GaAlAs2 [Pna2_1, #33] | r2SCAN meta-GGA | incompressibility: 74 GPa
AlV2O4 [Cmmm] | r2SCAN meta-GGA | formation energy per atom: -2.71 eV atom⁻¹
Ba26TmO26N [Fm-3m] | DFT (PBEsol) | modulus of rigidity: 36 GPa | Young's modulus (Y): 94 GPa
LiGeB6 [Cmce, #64] | DFT (PBEsol) | average volume per atom: 9.0 Å3/atom